DFT results

Within DFT-PBEsol, TaCu2Zn3 (space group P4/mmm) is found to have a mean density of states in a window of roughly ±0.2 eV centred on EF of 0.372 states/eV per atom, a GH of 56.71 GPa, a Young's modulus (Voigt–Reuss–Hill average) of 151.2 GPa, an elastic tensor component C11 of 211.5 GPa, an elastic tensor component C12 of 116.5 GPa and an elastic tensor component C13 of 136.7 GPa.
Pt3InSb (space group P-6m2) (at the lattice parameters of Ni3InSb) was studied in DFT-PBEsol, where its mean density of states in a window of roughly ±0.2 eV centred on EF equals 0.312 states/eV per atom.
Sn2V2CGe3 (space group Pmm2) (at the lattice parameters of Sn2Si2CGe3) was studied in DFT (r2SCAN), where its mean density of states in a window of roughly ±0.2 eV centred on EF equals 0.544 states/eV per atom, its spin polarization P close to the Fermi level equals 53.31 % and its largest atomic spin magnetic moment equals 1.685 Bohr magnetons.
Ni7Ag (space group Fm-3m) was studied in DFT (r2SCAN) (remark: doubtful), where its mean density of states in a window of roughly ±0.2 eV centred on EF equals 1.175 states/eV per atom.
Within hybrid DFT (HSE06), AgAuIn2 (space group P4/mmm) (at 10 GPa) is found to have a mean density of states in a window of roughly ±0.2 eV centred on EF of 0.232 states/eV per atom.
Within OFR2, LaCu2GaGe (space group I4mm) is found to have a mean density of states in a window of roughly ±0.2 eV centred on EF of 0.373 states/eV per atom.
Within DFT (r2SCAN), Zr2RuIn (space group P4/mmm) (under 16 GPa) is found to have a mean density of states in a window of roughly ±0.2 eV centred on EF of 0.707 states/eV per atom and an average electron speed at the Fermi level of 3.062 10⁵ m/s.
Within DFT (r2SCAN), FeS (space group P4/nmm) (under uniaxial strain of -2% in the [100] direction) is found to have a mean density of states in a window of roughly ±0.2 eV centred on EF of 0.455 states/eV per atom and an average electron speed at the Fermi level of 3.560 10⁵ m/s.
Within HSE03, Sn2Ge5Si (space group R3m) is found to have a mean density of states in a window of roughly ±0.2 eV centred on EF of 0.092 states/eV per atom.
AgHf2Ti (space group P4/mmm) was studied in TASK, where its mean density of states in a window of roughly ±0.2 eV centred on EF equals 0.761 states/eV per atom and its average electron speed at the Fermi level equals 2.744 10⁵ m/s.
Y4Au3Li (space group P4/mmm) was studied in HSE12s, where its mean density of states in a window of roughly ±0.2 eV centred on EF equals 0.497 states/eV per atom.
TaWCo6 (space group P4/mmm) was studied in DFT (LDA), where its mean density of states in a window of roughly ±0.2 eV centred on EF equals 0.906 states/eV per atom.
TiMoN (space group P4/mmm) was studied in DFT (LDA), where its mean density of states in a window of roughly ±0.2 eV centred on EF equals 0.819 states/eV per atom and its average electron speed at the Fermi level equals 3.923 10⁵ m/s.
Within hybrid DFT (HSE06), ordered In0.5Ga0.5P0.5Sb0.5 (space group R3m) (under uniaxial strain of +3.6% in the [0001] direction) is found to have a mean density of states in a window of roughly ±0.2 eV centred on EF of 0.040 states/eV per atom, a strain energy per atom of 11.64 meV per atom and a uniaxial stress (tension positive) of 3.771 GPa.
Within MS0, SnPtGe (space group F-43m) (at the lattice parameters of SnCoGe) is found to have a mean density of states in a window of roughly ±0.2 eV centred on EF of 0.347 states/eV per atom and an average electron speed at the Fermi level of 7.146 10⁵ m/s.
Within hybrid DFT (HSE06), Ca2Ni (space group I4/mcm) (at the lattice parameters of Ca2Rh) is found to have a mean density of states in a window of roughly ±0.2 eV centred on EF of 0.466 states/eV per atom.
Within r²SCAN+D3(BJ), ordered ZrCuGe0.5Si0.5As (space group P-4m2) is found to have a mean density of states in a window of roughly ±0.2 eV centred on EF of 0.155 states/eV per atom.
Nb3Au2 (space group I4/mmm) (-1.2% biaxial strain in the (001) plane) was studied in DFT (LDA), where its mean density of states in a window of roughly ±0.2 eV centred on EF equals 0.690 states/eV per atom, its strain energy per atom equals 4.841 meV per atom and its average in-plane normal stress (+ tensile, − compressive) equals -3.670 GPa.
BaRu2Sb2 (space group I4/mmm) was studied in DFT (r2SCAN), where its mean density of states in a window of roughly ±0.2 eV centred on EF equals 0.335 states/eV per atom.
Within LAK, Co2Fe7 (space group P-31m) is found to have a mean density of states in a window of roughly ±0.2 eV centred on EF of 1.513 states/eV per atom.
Within DFT (r2SCAN), BaPt2Zn2 (space group I4/mmm) (at 1 GPa) is found to have a mean density of states in a window of roughly ±0.2 eV centred on EF of 0.339 states/eV per atom.
Within r²SCAN-L, Co2ZrGe2 (space group I4/mmm) (-0.8% equibiaxial strain in (110)) is found to have a mean density of states in a window of roughly ±0.2 eV centred on EF of 0.614 states/eV per atom.
Within rVV10, MoSbBi (space group I4/mmm) (under 2 GPa) (remark: doubtful) is found to have a mean density of states in a window of roughly ±0.2 eV centred on EF of 0.572 states/eV per atom.
La2Ge2Se (space group R-3m) (at the lattice parameters of La2Ge2Te) was studied in DFT (LDA), where its mean density of states in a window of roughly ±0.2 eV centred on EF equals 0.393 states/eV per atom.
Within r²SCAN-L, Pd4SnBi (space group F-43m) (on the lattice of Ag4SnBi) is found to have a mean density of states in a window of roughly ±0.2 eV centred on EF of 1.130 states/eV per atom.
Within hybrid DFT (HSE06), C38-type MnAlGe is found to have a mean density of states in a window of roughly ±0.2 eV centred on EF of 0.261 states/eV per atom, a spin polarization P close to the Fermi level of -12.21 % and a largest atomic spin magnetic moment of 3.847 Bohr magnetons. Measurements on it find an ordered moment of 1.7 μB (Cu2Sb type, for Mn, M(I) site).
LaScPd2 (space group P4/mmm) was studied in r²SCAN+SOC, where its mean density of states in a window of roughly ±0.2 eV centred on EF equals 0.889 states/eV per atom and its average electron speed at the Fermi level equals 4.347 10⁵ m/s.
Within TM, ReNiB2 (space group Amm2) is found to have a mean density of states in a window of roughly ±0.2 eV centred on EF of 0.323 states/eV per atom and an average electron speed at the Fermi level of 3.771 10⁵ m/s.
Ag3BiS4 (space group I-42m) was studied in DFT (LDA), where its mean density of states in a window of roughly ±0.2 eV centred on EF equals 0.486 states/eV per atom.
Within DFT (r2SCAN), rhombohedral LaFeO3 (-1.2% equibiaxial strain in (0001)) is found to have a mean density of states in a window of roughly ±0.2 eV centred on EF of 0.235 states/eV per atom, a spin polarization P close to the Fermi level of -17.73 %, a largest atomic spin magnetic moment of 3.978 Bohr magnetons, a strain energy per atom of 4.025 meV per atom and an average in-plane normal stress (+ tensile, − compressive) of -3.877 GPa. As measured, unstrained LaFeO3 (Pnma) has an ordered moment of 4.6 μB (for Fe).
Within DFT-PBEsol, V4WRu (space group Cmmm) (-2% biaxial strain in the (001) plane) is found to have a mean density of states in a window of roughly ±0.2 eV centred on EF of 0.491 states/eV per atom, a strain energy per atom of 14.12 meV per atom and an average in-plane normal stress (+ tensile, − compressive) of -8.808 GPa.
FeCu2Al4 (space group I4/mmm) was studied in DFT (r2SCAN), where its mean density of states in a window of roughly ±0.2 eV centred on EF equals 0.458 states/eV per atom.